{"compound": "CaCoSi2O6", "space_group": "C2/c", "method": "r2SCAN+U+rVV10", "enthalpy of formation [eV atom⁻¹]": -2.88}
{"compound": "K2NaInAs2", "space_group": "Ibam", "method": "HSE06", "enthalpy of formation [eV atom⁻¹]": -0.57}